Simulation summary

Within DFT-PBE, Ta₂NbN₃ in P6̄2m, #189 is found to have an out-of-plane (c-axis) ρλ product of 34.08 10⁻¹⁶ Ω m².